First-principles data

At the rev-vdW-DF2 level, the PCl3/C54-TiSi2(001) adsorption system with a bare substrate (coverage 0.64 per nm², reacted: split into P (on Si and Ti) and 3 × Cl (on Ti), 3 P-Cl bonds opened) (remark: not checked against measurements; the thin slab distorts; the surface is metastable, as it has a lower form; other products may be lower) shows an adsorption energy of the reacted state relative to the gas-phase molecule (negative if exothermic) of -7.13 eV.